Simulation summary

1. CaIn6La5 in Cmmm: DFT (r2SCAN) bulk modulus B_0 49 GPa
2. Ni2PdTe4 in Fd-3m: DFT (r2SCAN) bulk modulus B_0 81 GPa
3. C30H46 in P-1: r²SCAN+rVV10 bulk modulus B_0 12 GPa
4. ordered BeSe0.5S0.5 in I-42d: DFT (r2SCAN) bulk modulus B_0 88 GPa
5. Ba2NRhZn in P4/mmm: r²SCAN+rVV10 bulk modulus B_0 61 GPa
6. cesium tellurate in Pnma: DFT (r2SCAN) bulk modulus B_0 21 GPa
7. Cu9EuMg2 in P63/mmc: DFT (r2SCAN) bulk modulus B_0 103 GPa
8. Se4TiV in P2/m: r²SCAN+rVV10 bulk modulus B_0 38 GPa
9. YAgZn2 in Cmcm: DFT (r2SCAN) bulk modulus B_0 83 GPa
10. O9P3RbZn in R32: DFT (r2SCAN) bulk modulus B_0 50 GPa
11. Y6GaSe5 in C2/m: DFT (r2SCAN) bulk modulus B_0 75 GPa
12. C14H13CoNO7 in P-1: r²SCAN+rVV10 bulk modulus B_0 20 GPa
13. GaHf2Sb3 in P-4m2: DFT (r2SCAN) bulk modulus B_0 101 GPa
14. MgPt7 in Fm-3m: DFT (r2SCAN) bulk modulus B_0 241 GPa
15. GeLaZn in P63/mmc: DFT (r2SCAN) bulk modulus B_0 75 GPa
16. O5Pr9Sb5 in P4/n: r²SCAN+rVV10 bulk modulus B_0 78 GPa